Computed values

- (11-20) hexagonal TiSiC2 surface [P63mc, #186], 4.8 Å thick film: DFT (PBE) (remark: doubtful: it includes the strain energy of another functional's geometry) specific surface energy 2.10 J m-2
- (100) orthorhombic ordered Sn0.5Ge0.5O2 surface [Cmmm, #65], 16.3 Å thick film: DFT (r2SCAN) (remark: doubtful: it includes the strain energy of another functional's geometry) specific surface energy 1.36 J m-2
- (10-10) trigonal PdNi2 surface [P-3m1, #164], 4.6 Å thick film: DFT (PBE) (remark: doubtful) specific surface energy 1.80 J m-2
- (010) monoclinic HfNbN2 surface [C2/m, #12], 4.6 Å thick film: PET-MAD-S 1.6 (machine-learned potential) specific surface energy 2.81 J m-2
- (11-20) rhombohedral CoPd surface [R-3m, #166], 6.7 Å thick film: DFT (PBE) specific surface energy 1.68 J m-2
- (110) cubic RbNaTiF6 surface [F-43m, #216], 9.0 Å thick film: DFT (PBEsol) (remark: doubtful: it includes the strain energy of another functional's geometry) specific surface energy 0.28 J m-2
- (100) orthorhombic NiCu2 surface [Immm, #71], 3.7 Å thick film: MEAM (force field) specific surface energy 1.54 J m-2
- (10-11) rhombohedral C4Si surface [R-3m, #166], 9.5 Å thick film: PET-OMAD-S (machine-learned potential) specific surface energy 2.35 J m-2
- (010) beta-pentalithium aluminate surface, 6.4 Å thick film: TPSS (remark: doubtful: it includes the strain energy of another functional's geometry) specific surface energy 0.96 J m-2
- auricupride (AuCu3), (111) surface, 8.6 Å thick film: DFT (PBE) (remark: doubtful: it includes the strain energy of another functional's geometry) specific surface energy 1.09 J m-2
- (110) tetragonal ordered Sc0.8Al0.2N surface [I4/mmm, #139], 6.7 Å thick film: DFT (LDA) (remark: doubtful: it includes the strain energy of another functional's geometry) specific surface energy 1.54 J m-2
- (11-20) rhombohedral ordered InP0.5As0.5 surface [R-3m, #166], 3.9 Å thick film: DFT (PBEsol) specific surface energy 0.56 J m-2